| formula | symmetry | case | method | remark | result |
|---|---|---|---|---|---|
| Al3Zn4La2Si | C222 | Ga_Zn (site 2 of 3), 1 in 12 | r2SCAN | - | density of states within about 0.4 eV of the Fermi level 0.254 states/eV per atom |
| Al2In3P4As | C2 | (100) facet, 4.5 Å film | PBEsol | - | surface energy 1.03 J/m² |
| Pd6VTa | P4/mmm | Hf_Ta, 1 in 4 | r2SCAN | - | density of states within about 0.4 eV of the Fermi level 0.363 states/eV per atom; net spin moment of the cell 8.093 μB; largest spin moment on one atom 2.151 μB |
| V3Mo2Ru | P4/mmm | - | PBEsol | without LO-TO splitting | top optical phonon 312 cm⁻¹ |